Simulation summary

Q: What does revPBE give for cubic hafnium oxide?
A: The electron band mass is 0.84 m_e.

Q: What does HSE06 give for a two-dimensional (2D) nanosheet of molybdenum disulfide (bilayer, 180° twist, S above a hollow site)?
A: The ionization potential (IP) is 5.84 eV.

Q: What does PBE give for half-Heusler BiPtLu?
A: The density of states within about 0.4 eV of the Fermi energy is 0.105 states/eV per atom.

Q: What does LDA give for a sheet of WS2?
A: The CBM depth below vacuum is 4.03 eV.

Task: estimate the rev-vdW-DF2 result for a sheet of GaSe (two layers, parallel, Se over Ga).
Answer: CBM depth below vacuum 4.32 eV

Task: estimate the HSEsol result for a sheet of MoSSe (two layers, turned 180°, S over Mo) (remark: doubtful).
Answer: ionization potential (IP) 4.94 eV

Task: estimate the LDA (VWN) result for LiSc (P4/mmm) (3 + 3 superlattice).
Answer: density of states within about 0.4 eV of the Fermi energy 1.249 states/eV per atom

Task: estimate the WC result for Ba4BiSb (I4mm) (1 + 1 superlattice).
Answer: polycrystalline shear wave velocity 1.667 km/s and elastic-constant Debye temperature T_D 159.1 K

Q: What does rigid-ion Morse (force field) give for BaSrTi2O6 (P4/mmm) (2 + 2 superlattice)?
A: The V/N is 12.5 Å³ per atom.

Q: What does PET-MAD-S 1.6 (machine-learned potential) give for VW₂TiC₂ (Pm, monoclinic)?
A: The enthalpy of formation is -0.45 eV per atom.

Task: estimate the PBE result for AlInPAs (R3m).
Answer: computed band gap 1.04 eV

Q: What does PBE+D3(BJ) give for a sheet of InS (two layers, turned 180°, S over a hollow)?
A: The ionization potential (IP) is 6.09 eV.

Task: estimate the LAK result for PtPdZr₂Si₄ (Pm, monoclinic) (m/n superlattice, m = 1, n = 1) (remark: doubtful: it includes the strain energy of another functional's geometry).
Answer: enthalpy of formation -0.56 eV per atom

Q: What does LDA give for a sheet of TiSe2?
A: The work function is 5.58 eV.

Task: estimate the PET-OMat-S (machine-learned potential) result for Cu₂PtCo (P4mm, tetragonal).
Answer: enthalpy of formation -0.01 eV per atom

Task: estimate the rev-vdW-DF2 result for a two-dimensional (2D) nanosheet of carbon (parallel-stacked bilayer, C on top of C).
Answer: lattice parameter along the a axis 2.468 angstrom, mean nearest-neighbour distance 1.425 angstrom, z_max − z_min of the atomic positions 3.580 angstrom and center-to-center interlayer distance 3.580 angstrom

Q: What does PBE give for Ni₂Pd₂Pt₂CoFe (Pmmm, orthorhombic) (m/n superlattice, m = 2, n = 2)?
A: The V/N is 13.5 Å³ per atom.

Task: estimate the r2SCAN result for Mn₂SrBaO₆ (P3̄m1, trigonal) (m/n superlattice, m = 2, n = 2) (remark: not the ground state).
Answer: enthalpy of formation -2.59 eV per atom

Q: What does SevenNet-l3i5 (machine-learned potential) give for lithium aluminum disulfide (P3m1, trigonal)?
A: The B_0 is 38 GPa.

Task: estimate the PET-OMAD-S (machine-learned potential) result for PbCdCs₂Br₆ (P4/mmm, tetragonal) (m/n superlattice, m = 1, n = 1).
Answer: B_0 23 GPa

Task: estimate the SevenNet-l3i5 (machine-learned potential) result for CuNiCo₂ (P2/m, monoclinic).
Answer: B_0 200 GPa

Task: estimate the PET-OMAD-S (machine-learned potential) result for AuAg (P4/nmm, tetragonal) (m/n superlattice, m = 4, n = 4).
Answer: V/N 16.8 Å³ per atom

Q: What does PBEsol give for ZnHgSeTe (P3m1, trigonal)?
A: The lattice parameter along the a axis is 4.309 angstrom, the cell parameter along the c axis is 7.060 angstrom, the density is 6.911 g/cc, the mean nearest-neighbour distance is 2.546 angstrom and the average distance between Se and its 4 nearest neighbours is 2.611 angstrom.

Task: estimate the HSE06@PBE result for a two-dimensional (2D) nanosheet of molybdenum ditelluride (two monolayers stacked with a 180° twist, tellurium above molybdenum).
Answer: computed lowest direct band-gap energy E_dir 1.577 eV